## amorphous SiO2 with 4.1 OH per nm², band of the symmetric C-H stretch of CH3 bonded to Si (3 modes per cell) at the reacting site after the step O-H* + SiMe3(OEt) → O-SiMe3* + EtOH, 1.5 nm² cell
rev-vdW-DF2 results
remark: not checked against measurements; one small patch, and a learned potential made the glass; the product may have lower forms
infrared intensity (per cell, field normal to the surface): 2.9 km/mol

## clean Si(111)-2×2 with adatoms, band of the umbrella of GeH3 bonded to Si (one mode per cell) at the reacting site after the step GeH4(g) → GeH3* + H* (at an adatom and the nearest rest atom (bare Si and bare Si)), in-plane cell area of 1.5 nm²
DFT (PBEsol) results
remark: not checked against measurements; the product may have lower forms
infrared intensity (per cell, field normal to the surface): 170 km/mol

## β-Si3N4(0001) with 6.0 NH2 and 6.0 NH per nm², band of the antisymmetric Si-N stretch of N bonded to Hf and two Si (one mode per cell) at the reacting site after the step N-HfCl3* + NH3 → N-HfCl2(NH2)* + HCl (earlier: HfCl4 binds at N-H and loses Cl as HCl), 1.5 nm² cell
r2SCAN+rVV10 results
remark: not checked against measurements; the product may have lower forms
infrared intensity (per cell, field normal to the surface): 47 km/mol